Simulation summary

compound	system	method	remark	ΔH(298 K) relative to separated reactants [kJ/mol]
the reactant complex of the gas-phase abstraction CoCl2 + SiH3 → CoCl + SiH3Cl	triplet	PW6B95-D3(BJ)//ωB97X-D3(BJ)	not checked against measurements	-137.2
product complex for the gas-phase ligand-exchange reaction HfF₄ + AlH(CH₃)₂ → HfHF₃ + Al(CH₃)₂F	singlet	r2SCAN-D4//ωB97X-D3(BJ)	not checked against measurements	-127.8
intermediate formed when BCl₃ undergoes gas-phase ligand exchange with AlH(CH₃)₂ to yield BHCl₂ and Al(CH₃)₂Cl	singlet, with both the old and the new bonds	PBE0-D3(BJ)//ωB97X-D3(BJ)	not checked against measurements	-122.8
reactant complex of the gas-phase abstraction Ir(EtCp)(cod) + OH → Ir(cyclo[C(CH2CH2)CHCHCHCH])(cod) + H2O	doublet; cod: 1,5-cyclooctadiene	PBE0-D3(BJ)//ωB97X-D3(BJ)	not checked against measurements	-52.3
product complex of the gas-phase ligand exchange Al(CH3CH(CH3)O)(CH3)2 + AlCl3 → Al(CH3CH(CH3)O)(CH3)Cl + Al(CH3)Cl2	singlet	PBE0-D3(BJ)//ωB97X-D3(BJ)	not checked against measurements	-241.7
the reactant complex of the gas-phase reaction Hf(CH3O)3Cp + C6H5OH → Hf(OC6H5)(CH3O)2Cp + CH3OH	singlet; second reactant: a molecular model of a phenolic hydroxyl; surface modeled: an oxidised carbon mask, or a resist	r2SCAN-D4//ωB97X-D3(BJ)	not checked against measurements	-41.5
reactant-side complex on the gas-phase pathway from WCl₅ + cyclo[NHSiH₂NHSiH₂] to W(NHSiH₂NHSiH₂Cl)Cl₄	doublet; second reactant: a molecular model of a silazane ring of two Si; surface modeled: silicon nitride	r2SCAN-D4//ωB97X-D3(BJ)	not checked against measurements; a structure keeps a stray imaginary mode; strong spin-orbit coupling is left out	-95.2
intermediate formed when AlH(CH₃)₂ undergoes gas-phase ligand exchange with BH₃ to yield AlH₂(CH₃) and BH₂CH₃	singlet, with both the old and the new bonds	PBE0-D3(BJ)//ωB97X-D3(BJ)	not checked against measurements	-150.6
the reactant complex of the gas-phase abstraction Ni(acac)2 + H → Ni(CH3C(O)CHC(CH2)O)(acac) + H2	quartet; acac: acetylacetonate	PBE0-D3(BJ)//ωB97X-D3(BJ)	not checked against measurements; a ground state's spin is unsure	-2.4
reactant complex (RC) for the abstraction NbCl₅(g) + CH₃(g) → NbCl₄(g) + CH₃Cl(g)	doublet	ωB97M-V//ωB97X-D3(BJ)	not checked against measurements	-21.3
prereaction complex for gas-phase formation of MoH(NH₂)Br₄ from MoBr₄ and NH₃ by oxidative addition (OA)	triplet	r2SCAN-D4//ωB97X-D3(BJ)	not checked against measurements	-96.1
reactant complex of the gas-phase ligand exchange Rh(MeCp)(chd) + AlH3 → RhH(chd) + AlH2(MeCp)	singlet; chd: 1,3-cyclohexadiene	ωB97M-V//ωB97X-D3(BJ)	not checked against measurements	-50.8
intermediate formed when RhCl(CO)₂ undergoes gas-phase ligand exchange with AlH(CH₃)₂ to yield RhH(CO)₂ and Al(CH₃)₂Cl	singlet, with both the old and the new bonds	r2SCAN-D4//ωB97X-D3(BJ)	not checked against measurements	-243.0
an intermediate of the gas-phase oxidative addition Pt(CH3)2 + N2H4 → Pt(CH3)2(NH2)2	singlet, with both the old and the new bonds	PBE0-D3(BJ)//ωB97X-D3(BJ)	not checked against measurements	-71.0
prereaction complex for the insertion WCl₅(g) + SiCl₂(g) → W(SiCl₃)Cl₄(g)	doublet	r2SCAN-D4//ωB97X-D3(BJ)	not checked against measurements; strong spin-orbit coupling is left out	-58.5
intermediate of the gas-phase ligand exchange Cu(Me-amd) + AlCl3 → CuCl + Al(Me-amd)Cl2	singlet, with both the old and the new bonds; Me-amd: N,N'-dimethylacetamidinate	PBE0-D3(BJ)//ωB97X-D3(BJ)	not checked against measurements	-302.0
reactant-side complex (gas-phase ligand exchange, Al(C₂H₅)₃ + SiH₂Cl₂ → Al(C₂H₅)₂Cl + SiH₂ClCH₂CH₃)	singlet	ωB97M-V//ωB97X-D3(BJ)	not checked against measurements	-27.6
reactant complex (RC) for the abstraction AlF₃(g) + SiCl₃(g) → AlF₂(g) + SiCl₃F(g)	doublet	PW6B95-D3(BJ)//ωB97X-D3(BJ)	not checked against measurements	-53.9
prereaction complex for gas-phase formation of Rh(SiH₂Cl)Cl₂(PF₃) from RhCl(PF₃) and SiH₂Cl₂ by oxidative addition (OA)	triplet	PW6B95-D3(BJ)//ωB97X-D3(BJ)	not checked against measurements	-64.0
reactant complex (MoO₂Br₂ + Si(CH₃)(OSiH₃)₃ → MoO(OSi(OSiH₃)₃)(CH₃)Br₂, gas phase)	singlet; second reactant: a molecular model of a methyl; surface modeled: a low-k organosilicate	r2SCAN-D4//ωB97X-D3(BJ)	not checked against measurements	-25.2
reactant-side complex (gas-phase ligand exchange, MoO₂Cl₂ + BH₃ → MoH(O)₂Cl + BH₂Cl)	singlet	ωB97M-V//ωB97X-D3(BJ)	not checked against measurements	-72.0
product complex of the gas-phase ligand exchange Ti(N(CH3)2)4 + AlH(CH3)2 → TiH(N(CH3)2)3 + Al(N(CH3)2)(CH3)2	singlet	PBE0-D3(BJ)//ωB97X-D3(BJ)	not checked against measurements	-140.4
intermediate of the gas-phase ligand exchange Ni(CH2CHCH2)Cp + AlCl3 → NiCpCl + Al(CH2CHCH2)Cl2	singlet, with both the old and the new bonds	PBE0-D3(BJ)//ωB97X-D3(BJ)	not checked against measurements; spin-contaminated	-92.2
prereaction complex for gas-phase formation of Pt(C₂H₅)(CH₃)₂I from Pt(CH₃)₂ and CH₃CH₂I by oxidative addition (OA)	singlet	PBE0-D3(BJ)//ωB97X-D3(BJ)	not checked against measurements	-72.1